gas-phase reaction [Sn(OEt)2]2 → 2 Sn(OEt)2
functional: a collision-limit estimate on ωB97M(2)//PBE0-D3(BJ)
remark: not checked against measurements
log10 of an upper bound on the high-pressure rate constant in s⁻¹ at 200 °C: 1.0
log10 of an upper bound on the high-pressure rate constant in s⁻¹ at 300 °C: 4.3
log10 of an upper bound on the high-pressure rate constant in s⁻¹ at 400 °C: 6.6

low-cristobalite SiO2 (101) facet terminated by single silanols at 4.9/nm², surface O atom (bonded to Si, and to Hf of the adsorbate; 0.2 Å below the adsorbate-free surface's top heavy atom) beside the adsorbed product of the step O-Hf(C5H5)(NMe2)2* + O3 → O-Hf(C5H5)(NMe2)(NMeCH2-OOOH)* (earlier: HfCp(NMe2)3 binds at O-H and loses NMe2 as HNMe2), adsorbed at a surface density of 0.61 × 10¹⁴ per cm²
functional: r2SCAN+rVV10
remark: the product may have lower forms
d(O–Si): 1.60 Å
r(O_surf–Hf_ads): 1.97 Å

F_O defect in a-In-Ga-Zn-O with a cation ratio of In:Ga:Zn = 1:3:6, O site initially coordinated by four Zn (1.97, 1.97, 1.98, 2.07 Å), Fermi level at the CBM, chemical potentials from ½F2 and ½O2
functional: HISS
remark: a learned potential made the glass; not checked against measurements; one site in one model; the ion has left its site, so it's more like an interstitial near a neutral vacancy
formation energy of the defect in the -1 charge state: 0.03 eV

Rh(CH2CHCH2)3 adsorbed on H-precovered Rh(111) with 5.1 H atoms per nm², simulation cell of 1.57 nm² in the surface plane
functional: rev-vdW-DF2
q_Bader(ads): 0.29 e
adsorbate-induced work function change: -1.61 eV
highest harmonic vibrational frequency of the adsorbate: 3130 cm⁻¹

initially bare rutile TiO2(110), after replacing 0.9 O per nm² by 2 Br each, 1.15 nm² cell
functional: r2SCAN+rVV10
remark: a rebuilt layer, which a real surface needn't reach; from a provisional projection; sensitive to the slab's thickness
mean Br-Ti ICOHP for added Br bonded to 2 Ti: -2.42 eV
⟨ICOBI⟩(Br–Ti), added Br, CN_Ti = 2: 0.45

reaction of [Co(H2O)6]²⁺ with C4H4NO2⁻ in water to give [Co(C4H4NO2)(H2O)5]⁺ and H2O, ligand, in any protonation state: succinimidate
functional: r2SCAN-D4/SMD//B3LYP-D4 with 12 explicit outer waters
remark: the same calculation in ωB97M-V/SMD missed its lab check; the method's mean absolute error on like measurements is 1.9 log units; a structure keeps a stray imaginary mode
lg K for complex formation at 25 °C: 8.7

reaction SiF* → F* + Si* on Si/Ti-terminated C54-TiSi2(131) (axes a < b < c)
functional: harmonic transition-state theory on r2SCAN+rVV10//rev-vdW-DF2
remark: the same calculation in rev-vdW-DF2 missed its lab check on barriers; the saddle is mainly another motion than the bond's breaking
log10(k_1/s⁻¹), forward step, T = 200 °C: 10.7
log10(k_1/s⁻¹), forward step, T = 300 °C: 11.0
log10(k_1/s⁻¹), forward step, T = 400 °C: 11.2
300 °C reverse rate constant per site at unit coverages, log10(k/s⁻¹): 3.7

hydrolysis of the Ge-H bond of Ge(GeH3)2(SiH3)-H (SiGe cluster model) in water, extra explicit H2O: 3, medium: pure water, mechanism: direct with no adduct
functional: ωB97M-V/C-PCM//B3LYP-D4
remark: this method missed its lab check
G_rel of the reactant complex (RC) at 25 °C, with the infinitely separated reactants set to zero: 34.9 kJ mol⁻¹
transition-state Gibbs energy with respect to the separated reactants at 25 °C (Ge-O bond forming, Ge-H bond breaking, 4 hydrogen transfers): 212.4 kJ mol⁻¹
Gibbs free energy change from the separated reactants to the product complex at 25 °C: 35.9 kJ mol⁻¹

amorphous As2Se3, reaction As-As + H2O → As-OH + H-As of one molecule with one As-As bond, lowest found in a search over such bonds
functional: rev-vdW-DF2 on r2SCAN+rVV10 geometries
remark: the same calculation in r2SCAN+rVV10 missed its lab check on reaction energies; a learned potential made the glass
net reaction energy E_rxn (reference: molecule in vacuum and empty glass matrix, negative values favorable): 0.38 eV

gaseous InCl(PH3), name: chloro(phosphine)indium
functional: ωB97M-V//ωB97X-D3(BJ)
2S+1 (ground state): 1

amorphous In-Zn oxide (In:Zn = 1:5), O atom (bonded to 1 In and 4 Zn; to 4 Zn without the defect; 3.43 Å from the defect) at an O vacancy holding one H (charge -1; as H on metal; the missing O was bonded to 4 Zn; nearest metals Zn at 1.8 Å, Zn at 1.9 Å, Zn at 2.4 Å, Zn at 2.6 Å and Zn at 3.2 Å)
functional: r²SCAN
remark: such values missed their lab check; a learned potential made the glass; it may ionize in a larger cell; metals trap two of the electrons, and in HSE06 such forms are almost never as stable as charge +1
¹⁷O quadrupolar coupling constant C_Q: 1.33 MHz
electric field gradient asymmetry parameter: 0.37

bare Cu(111), Cl atom (bonded to Ga) of intact adsorbed GaCl, coverage 1.14 per nm²
functional: PBEsol ΔSCF on r2SCAN+rVV10 geometries
remark: not checked against measurements
chemical shift of the chlorine 2p3/2 binding energy relative to chlorine bonded to gallium in GaCl vapour, corrected by adding the work function of the adsorbate-free surface: -1.55 eV